Zn3Al2SeS5 (space group Cm); HSE06 hybrid DFT; computed direct gap Eg^dir 3.37 eV; computed band gap in the presence of spin-orbit coupling 3.23 eV; mass per unit volume 3.43 g/cm3; ΔE vs. competing phases 35 meV atom⁻¹
Sc3TaN4 (space group R-3m); r2SCAN meta-GGA; bulk modulus B 245 GPa
BaTi6O13 (space group P-1); HSE06 hybrid DFT; computed direct gap Eg^dir 4.42 eV; computed band gap in the presence of spin-orbit coupling 4.38 eV; mass per unit volume 4.58 g/cm3; ΔE vs. competing phases 10 meV atom⁻¹
Er5HgTl3 (space group P6_3/mcm), (10-10) face; r2SCAN meta-GGA; surface formation energy 1.15 J/m^2
NiPd2Sn4 (space group C2/m); r2SCAN meta-GGA; computed bandgap 0.00 eV
9R-BaMnO3; HSE06 hybrid DFT; computed bandgap 3.59 eV
ZnMo8O10 (space group I4_1md), (100) face; r2SCAN meta-GGA; surface formation energy 1.86 J/m^2
K2AsTe3 (space group P2_1/c); r²SCAN+rVV10; bulk modulus B 13 GPa
OsGe2 (space group C2/m), start: PBEsol; G₀W₀@PBEsol; τe at 2 eV (G₀W₀, PBEsol starting point) 12.6 fs; inelastic mean free path λ for electrons at 2 eV from one-shot GW with a PBEsol starting point 6.1 nm; hole lifetime at 2 eV (G0W0 on PBEsol) 14.9 fs; inelastic mean free path λh for holes at 2 eV from one-shot GW with a PBEsol starting point 4.8 nm; inelastic mean free path λ for electrons at 5 eV from one-shot GW with a PBEsol starting point 2.1 nm
Zr2As3Se (space group P4mm), (111) surface; r2SCAN meta-GGA; surface formation energy 0.73 J/m^2
TiSn2O6 (space group P4_2/mnm); r²SCANh; volume per atom 11.4 Å³/atom
YBiSe3 (space group R3m), (0001) face; r2SCAN meta-GGA (remark: may be polar); surface formation energy 0.08 J/m^2